Simulation summary

MnPb (P213) | HSE06 | density of states N(E) averaged over approximately EF ± 0.2 eV: 0.539 states/eV per atom | spin polarization ratio near the Fermi energy: -32.93 % | highest spin moment of any atom: 4.521 Bohr magnetons
HfIrCu (Cmcm) | HSE12+SOC | density of states N(E) averaged over approximately EF ± 0.2 eV: 0.392 states/eV per atom
PdCuZn2 (P4/mmm) | r²SCAN | density of states N(E) averaged over approximately EF ± 0.2 eV: 0.305 states/eV per atom | Fermi velocity averaged over the Fermi surface: 9.107 10⁵ m/s | Drude ħω_p (rms average over x, y and z): 8.148 eV | free-carrier plasma energy in the ab plane: 8.052 eV | intraband plasma energy for polarisation parallel to the c axis: 8.337 eV | directionally averaged resistivity–mean free path product: 8.059 10⁻¹⁶ Ω m²
Ti2Sn (I4/mmm) | r2SCAN+SOC | density of states N(E) averaged over approximately EF ± 0.2 eV: 1.073 states/eV per atom | Fermi velocity averaged over the Fermi surface: 1.873 10⁵ m/s
Rh2In3 (P-3m1) | r²SCAN | density of states N(E) averaged over approximately EF ± 0.2 eV: 0.616 states/eV per atom | Drude ħω_p (rms average over x, y and z): 5.583 eV | free-carrier plasma energy in the ab plane: 5.803 eV | intraband plasma energy for polarisation parallel to the c axis: 5.113 eV | directionally averaged resistivity–mean free path product: 10.11 10⁻¹⁶ Ω m² | basal-plane resistivity scaling figure of merit (ρ0λ): 9.265 10⁻¹⁶ Ω m²
MoIr (P4/mmm), cell parameters taken from VIr | AM05 | density of states N(E) averaged over approximately EF ± 0.2 eV: 0.439 states/eV per atom | Fermi velocity averaged over the Fermi surface: 8.123 10⁵ m/s
Zr6PtCu (Pm-3) | r²SCAN | density of states N(E) averaged over approximately EF ± 0.2 eV: 1.156 states/eV per atom
α-ThSi2-type lanthanum disilicide | PBEsol | density of states N(E) averaged over approximately EF ± 0.2 eV: 0.545 states/eV per atom
InGa3P2Sb2 (Pm), -1.5% [100] uniaxial strain | PBEsol | density of states N(E) averaged over approximately EF ± 0.2 eV: 0.058 states/eV per atom | ΔE vs. the undeformed cell: 2.132 meV atom⁻¹ | uniaxial stress (tension positive): -1.792 GPa
Y3Ru2Pt (P4/mmm) | LDA | density of states N(E) averaged over approximately EF ± 0.2 eV: 0.384 states/eV per atom
Pt2CuZn (Pmmm) | TM | density of states N(E) averaged over approximately EF ± 0.2 eV: 0.354 states/eV per atom | Fermi velocity averaged over the Fermi surface: 7.068 10⁵ m/s
PtGe2 (Fm-3m) | HSE06 | density of states N(E) averaged over approximately EF ± 0.2 eV: 0.334 states/eV per atom | Fermi velocity averaged over the Fermi surface: 8.572 10⁵ m/s | G_Hill: 16.99 GPa | VRH Young's modulus: 48.87 GPa | elastic stiffness constant C11: 157.9 GPa | elastic stiffness constant C12: 118.3 GPa
NbAuLi (Cmme), external pressure of 9 GPa | WC | density of states N(E) averaged over approximately EF ± 0.2 eV: 0.518 states/eV per atom
hexagonal diamond elemental tin, biaxially strained by -1.5% in the (0001) plane | SCAN | density of states N(E) averaged over approximately EF ± 0.2 eV: 0.062 states/eV per atom
C49 TiSi2 (Cmcm), +2% biaxial strain in the (100) plane, other dimensions held | HSE06 | density of states N(E) averaged over approximately EF ± 0.2 eV: 0.194 states/eV per atom | ΔE vs. the undeformed cell: 11.51 meV atom⁻¹ | mean in-plane stress σ∥ (positive = tensile): 6.310 GPa
Pd2In3 (P-3m1), biaxially strained by -0.8% in the (0001) plane | SCAN | density of states N(E) averaged over approximately EF ± 0.2 eV: 0.261 states/eV per atom
Mg4LiAg2 (R-3m), cell parameters taken from Mg4PdAg2 | TASK | density of states N(E) averaged over approximately EF ± 0.2 eV: 0.298 states/eV per atom
Mg3RhAg2 (P4/mmm) | MS-PBEl | density of states N(E) averaged over approximately EF ± 0.2 eV: 0.293 states/eV per atom
Mg2La2Ag2Si3Ge (C2) | PBEsol | density of states N(E) averaged over approximately EF ± 0.2 eV: 0.454 states/eV per atom
Nb3B4 (Immm), applied [010]–[001] shear of +1.5% | r²SCAN | density of states N(E) averaged over approximately EF ± 0.2 eV: 0.284 states/eV per atom | ΔE vs. the undeformed cell: 1.766 meV atom⁻¹ | τ: 3.597 GPa
Y2ZrP3 (I4/mmm), biaxially strained by +1% in the (001) plane | rev-vdW-DF2 | density of states N(E) averaged over approximately EF ± 0.2 eV: 0.270 states/eV per atom | ΔE vs. the undeformed cell: 3.424 meV atom⁻¹ | mean in-plane stress σ∥ (positive = tensile): 2.641 GPa
CaYNi2As2 (P-3m1) | r²SCAN | density of states N(E) averaged over approximately EF ± 0.2 eV: 0.368 states/eV per atom | Drude ħω_p (rms average over x, y and z): 3.536 eV | free-carrier plasma energy in the ab plane: 4.317 eV | intraband plasma energy for polarisation parallel to the c axis: 0.492 eV | directionally averaged resistivity–mean free path product: 23.98 10⁻¹⁶ Ω m² | basal-plane resistivity scaling figure of merit (ρ0λ): 16.08 10⁻¹⁶ Ω m²
Y2S (P63mc), on the lattice of Sc2S | optB88-vdW | density of states N(E) averaged over approximately EF ± 0.2 eV: 0.600 states/eV per atom
AlPbTe3 (P-31m) | rev-vdW-DF2 | density of states N(E) averaged over approximately EF ± 0.2 eV: 0.740 states/eV per atom